Calculations on sodium barium telluride (Na2BaTe2) (space group P-3m1, No. 164) with r²SCAN yield a formation energy of -1.52 eV/atom.
Calculations on ordered Cu2Se0.375S0.625 (space group P2, No. 3) (element: Cu, temperature: 600, vacancies: 0) with PET-MAD corrected by r2SCAN, by classical dynamics yield a log tracer diffusion coefficient of Cu (or its upper limit) at 600 K in the perfect crystal of -4.89 log₁₀ of cm²/s, a log10 of Cu's ionic conductivity (or its upper limit) at 600 K in the perfect crystal, in dynamics under a potential corrected by DFT of 0.60 S/cm and an activation energy of Cu's diffusion in the perfect crystal, in dynamics under a potential corrected by DFT of 0.17 eV.
With r²SCAN, we obtain for YbPtInGa (space group Pnma) a density of 11.15 g/cm³, an energy above competing phases of 31 meV/atom, a cohesive energy of 4.09 eV/atom and a states at Fermi level of 0.79 per eV per atom.
With r²SCAN, we obtain for Hf15MoC16 (space group P63/mmc) a density of 12.49 g/cm³, an energy above competing phases of 6 meV/atom, a cohesive energy of 7.99 eV/atom and a states at Fermi level of 0.10 per eV per atom.